Simulation summary

| compound | symmetry | case | method | remark | result |
|---|---|---|---|---|---|
| InAl<sub>4</sub>NAs<sub>4</sub> | R3m | - | DFT-LDA | - | computed band gap 0.00 eV |
| calcium platinum phosphide (CaPtP) | P6<sub>3</sub>/mmc | - | DFT-LDA | - | formation energy -1.19 eV atom⁻¹ |
| In<sub>2</sub>GaP<sub>2</sub>Sb | P3m1 | - | DFT (r2SCAN) | - | lowest optical phonon frequency at Γ (imaginary shown as negative) 37.57 1/cm |
| TlK<sub>2</sub>RbBr<sub>4</sub> | P2/m | - | DFT (r2SCAN) | - | minimum first-shell coordination distance d<sub>min</sub> of Rb 3.410 Å; longest center-to-vertex distance in the Rb coordination polyhedron 3.413 Å |
| CaCoOS | Cmc21 | - | DFT (PBEsol) | - | magnetic moment per atom 0.00 μB/atom |
| vanadium titanium germanide (VTiGe) | P-62m | - | DFT (r2SCAN) | - | density of electronic states g(E) within roughly 0.2 eV on either side of the Fermi level 0.740 states/eV per atom |
| RbLiTeO4 | I-4 | - | r2SCAN+D3(BJ)-ATM | - | average volume per atom 18.1 Å³/atom |
| Ru5Ni | P-6m2 | at 5 GPa | HSEsol | - | average volume per atom 12.4 Å³/atom |
| InGa2Al3Sb6 | P3m1 | - | r2SCAN50 | - | computed band gap 2.83 eV |
| Nb-W compound Nb<sub>3</sub>W | Pm-3n | - | PET-OMat-S (machine-learned potential) | - | average volume per atom 18.1 Å³/atom |
| Zr<sub>2</sub>Pd<sub>2</sub>Ag<sub>2</sub>InAl | P-4m2 | - | r2SCAN+SOC | - | density of electronic states g(E) within roughly 0.2 eV on either side of the Fermi level 0.393 states/eV per atom |
| W<sub>2</sub>O<sub>2</sub>I<sub>3</sub>Br<sub>5</sub> | P1 | - | rVV10 | doubtful: the cell and its end members may not have kept one structure | mixing energy relative to WOBr<sub>4</sub> and WOI<sub>4</sub> in the I4 structure 3.611 meV atom⁻¹ |
| MgLa<sub>2</sub>SiO<sub>6</sub> | I4/m | -2.4% biaxial strain in the (001) plane | DFT-LDA | - | computed band gap 2.96 eV |
| Na<sub>2</sub>H<sub>6</sub>GeO<sub>6</sub> | R-3 | - | HSE06+BSE | - | RI at 589 nm (incl. excitons) 1.736 |
| BaCo<sub>2</sub>GeP | I4mm | - | MACE-MPA-0 (machine-learned potential) | - | formation energy -0.63 eV atom⁻¹ |
| Ag2TeO4 | Fddd | - | SCAN+rVV10 | doubtful: so small a gap may close between the k-points | computed band gap 0.07 eV |
| Pt-Ag-Sn compound Pt<sub>2</sub>AgSn | Fm-3m | - | DFT-LDA | - | average volume per atom 16.2 Å³/atom |
| calcium metatantalate (CaTa<sub>2</sub>O<sub>6</sub>) | P-31m | - | DFT (PBEsol) | without LO-TO splitting | highest Γ-point phonon frequency 746 1/cm |
| Sr4CdSnP2As2 | Pm | - | DFT (PBEsol) | doubtful | average electron effective mass 0.73 m_0 |
| CsK2Tl3I6 | Cm | - | DFT (PBEsol) | - | mean clamped-ion dielectric constant 4.113; isotropically averaged refractive index n(λ → ∞) 2.028 |
| Ni-Cu-Al compound NiCuAl<sub>2</sub> | Fm-3m | - | rSCAN | - | density of electronic states g(E) within roughly 0.2 eV on either side of the Fermi level 0.218 states/eV per atom; mean magnitude of the group velocity on the Fermi surface 10.67 10⁵ m/s |
| Cd<sub>2</sub>Zn<sub>2</sub>Se<sub>3</sub>Te | Pm | - | HLE16 | - | harmonic mean of the directional hole effective masses 0.447 m_0 |
| Ga<sub>5</sub>Sb<sub>3</sub>Se<sub>3</sub> | Pmm2 | - | r2SCAN+SOC | - | formation energy -0.41 eV atom⁻¹ |
| Hf-Ti-Sn compound HfTiSn<sub>2</sub> | P4/mmm | - | DFT (PBEsol) | - | c-axis resistivity–mean free path product 15.66 10⁻¹⁶ Ω m² |